DFT results

| crystal | symmetry | system | theory | remark | result |
|---|---|---|---|---|---|
| α-GaN | - | (As(N)–Hᵢ) defect complex, charge +1, Cs symmetry | r2SCAN meta-GGA | - | H–N bond length at the defect (72-site supercell, single k-point) 1.032 Å; net integrated spin magnetization 0 μ_B |
| decomposition of adsorbed CHCH(C)O to adsorbed CHCHO and adsorbed atomic carbon on the Rh(211) surface | - | - | rev-vdW-DF2 | this method missed its lab check | activation energy from the adsorbed reactant 0.43 eV |
| wurtzite AlN co-doped with Ca (8.33% of cation sites) and Zr (8.33% of cation sites) | - | (0001) film at +2% biaxial strain, one quasi-random Al40Ca4Zr4N48 cell | r2SCAN meta-GGA | not checked against measurements | longitudinal wave velocity along the c axis at constant electric displacement 9.20 km/s |
| B4 ZnO | - | (V(Zn)–Hᵢ) defect complex, charge 0, spin 1/2, about C1 symmetry, nucleus: O with 3 Zn at 1.90 to 1.91 Å, 3.46 Å from the atom with the most spin, mean of 2 alike | DD-PBE0 on HSE06 geometries | - | isotropic hyperfine interaction with the oxygen-17 nucleus -3.14 MHz; electron–nuclear dipolar coupling constant T for ¹⁷O (A∥ = A_iso + 2T) -3.67 MHz; CQ(¹⁷O) 2.87 MHz; N↑ − N↓ in the atom's Voronoi cell 0.021 electrons |
| In-Ga-Zn oxide (amorphous, 1:1:4 metal atomic ratio) | - | O atom (bonded to 2 In and 2 Zn; 2.76 Å from the defect) at interstitial H (charge +1; as a hydroxyl; nearest metals Ga at 2.5 Å, Zn at 2.5 Å, Zn at 2.6 Å, Zn at 2.7 Å and In at 2.8 Å) | r2SCAN meta-GGA | such values missed their lab check; a learned potential made the glass; the sign means little, as η is near 1 | C_Q(¹⁷O) -2.97 MHz; asymmetry parameter of the nuclear quadrupole interaction 0.94 |
| cubic GaAs | F-43m, no. 216 | Zn_i at the 30° As-core Shockley partial, Burgers vector 1/6⟨112⟩, line along ⟨110⟩, glide plane (111), core structure: glide set, with its core atoms paired along the line, one defect per 16.0 Å of line | dielectric-dependent r2SCAN hybrid on r2SCAN geometries | the same calculation in r2SCAN missed its lab check in Si | defect–dislocation binding energy at midgap EF, q = 0 at the core and q = +2 in the bulk, positive for attraction 2.23 eV |
| gaseous Rh(PH3) | - | name: (phosphine)rhodium | r2SCAN-D4//ωB97X-D3(BJ) | not checked against measurements | vertical ionization energy 7.00 eV; adiabatic ionisation energy 6.88 eV; vertical electron affinity 0.43 eV |
| sulfur at the Σ5 (310)[001] symmetric tilt grain boundary in fcc copper | - | one solute atom per 0.81 nm² | DFT (PBEsol) | the same calculation in r2SCAN missed its lab check | min E_seg vs. substitutional solute in bulk Cu (E_seg < 0: segregation favored) -0.93 eV |